Within r²SCAN, Y5NiPb3 [P63/mcm, #193] is found to have a reflectance (450 nm) of 51 %, a reflectance (550 nm) of 46 %, a reflectance (633 nm) of 47 % and a reflectance (650 nm) of 48 %. Ca2IrAuC [P4/mmm, #123] was studied in r²SCAN, where its reflectance (450 nm) equals 41 %, its reflectance (550 nm) equals 44 %, its reflectance (633 nm) equals 45 % and its reflectance (650 nm) equals 49 %. Y3Cu4Si4 [Immm, #71] was studied in r²SCAN, where its reflectance (450 nm) equals 36 %, its reflectance (550 nm) equals 39 %, its reflectance (633 nm) equals 48 % and its reflectance (650 nm) equals 49 %. Within r²SCAN, NiPd2Zn5 [I4/mmm, #139] is found to have a reflectance (450 nm) of 52 %, a reflectance (550 nm) of 56 %, a reflectance (633 nm) of 59 % and a reflectance (650 nm) of 62 %. Mg2Pt4AlSi3 [P-4m2, #115] was studied in r²SCAN, where its reflectance (450 nm) equals 50 %, its reflectance (550 nm) equals 54 %, its reflectance (633 nm) equals 54 % and its reflectance (650 nm) equals 56 %. Within r²SCAN, Y3CoGe7 [Amm2, #38] is found to have a reflectance (450 nm) of 57 %, a reflectance (550 nm) of 57 %, a reflectance (633 nm) of 59 % and a reflectance (650 nm) of 59 %. SrLa2Mg [P4mm] was studied in r²SCAN, where its reflectance (450 nm) equals 63 %, its reflectance (550 nm) equals 64 %, its reflectance (633 nm) equals 65 % and its reflectance (650 nm) equals 65 %. Within r²SCAN, BaIn4F12 [Im-3m, #229] is found to have a reflectance (450 nm) of 0.0 %, a reflectance (550 nm) of 31 %, a reflectance (633 nm) of 80 % and a reflectance (650 nm) of 82 %. Within r²SCAN, Nb4Re [R-3m, #166] is found to have a reflectance (450 nm) of 59 %, a reflectance (550 nm) of 57 %, a reflectance (633 nm) of 60 % and a reflectance (650 nm) of 61 %. Within r²SCAN, Cu3Ag2Au2 [C2/m, #12] is found to have a reflectance (450 nm) of 53 %, a reflectance (550 nm) of 66 %, a reflectance (633 nm) of 78 % and a reflectance (650 nm) of 81 %. Within r²SCAN, La5Ga2 [Ibam, #72] is found to have a reflectance (450 nm) of 64 %, a reflectance (550 nm) of 66 %, a reflectance (633 nm) of 64 % and a reflectance (650 nm) of 64 %. Within r²SCAN+U, Cu3ZnCo4O12 [Im-3, #204] is found to have a reflectance (450 nm) of 34 %, a reflectance (550 nm) of 35 %, a reflectance (633 nm) of 33 % and a reflectance (650 nm) of 33 %.